Compound	Symmetry	System	Functional	ΔH_f [eV atom⁻¹]	lab value
ScV3O9	P21	-	r²SCAN+rVV10	-2.78	-
ScMg3Au2	Pmc21	-	r2SCAN	-0.58	-
AgCuGa2Al8S16	I-4m2	-	HSE06	-1.04	-
GdB	Cmcm	-	r²SCAN+rVV10	-0.43	-
zirconium silicon telluride	P4/nmm	-	rev-vdW-DF2	-0.83	-
K2TeCl4	I4/mmm	-	r²SCAN+rVV10	-1.58	-
Ta4Ge4P	P1	spin polarisation off	r2SCAN	-0.09	-
TaMoReS6	P1	-	r²SCAN+rVV10	-1.02	-
PrO(NO3)	Pcca	-	r²SCAN+D4	-1.81	-
2H-molybdenum sulfide selenide	-	-	optB86b-vdW	-0.82	-
scheelite-type barium molybdate	I41/a	-	r2SCAN	-2.77	formation enthalpy = -373.8 kcal/mol (298 K)
Li16Fe8B7CO32	C2	-	HSE06	-2.11	-
AgPN2	I-42d	-	r2SCAN	-0.17	-
BaSr11Co6Si12O42	P1	-	r²SCAN+U	-3.02	-
Hg3TeS2	Cc	-	r2SCAN	-0.19	-
Sc5CN4	I4/m	-	r²SCAN+rVV10	-1.83	-
MgTi2O2(PO4)2	P21/c	-	r2SCAN	-2.93	-
KAuTl	Pnma	-	r2SCAN	-0.28	-
In2Ti2O7	Fd-3m	-	r²SCAN+rVV10	-2.61	-
AgCuZnGeTe4	I-4	-	HSE06	-0.30	-
Sr3Ga2N4	C2/c	-	HSE06	-0.61	-
SrNi5As3	Cmcm	-	r2SCAN	-0.56	-
HgCd16Zn7Se16S8	Pm	-	HSEsol	-0.76	-
Co3GaSn2	P6/mmm	-	r2SCAN	0.01	-